Ni(PF3)2 adsorbed on Al-terminated Ni2Al3(10-11) was studied in rev-vdW-DF2, where its d(Ni_ads–Al_surf), shortest equals 2.41 Å, its Ni-P bond length of the adsorbed species equals 2.07 Å and its maximum F-P bond length within the adsorbate equals 1.60 Å.
Within rev-vdW-DF2, Ni(cyclo[C(CHCH3)CHCHCHCH])(EtCp) adsorbed on Al-terminated NiAl(100) (remark: a bond is so stretched that an adsorbate may be little more than its pieces) is found to have a d(Ni_ads–Al_surf), shortest of 2.31 Å, a shortest bond from adsorbate Ni to surface Ni of 2.63 Å, a d(C_ads–Al_surf), shortest of 2.05 Å, a longest carbon-carbon bond length in the adsorbate of 1.57 Å and a maximum Ni-C bond length within the adsorbate of 2.25 Å.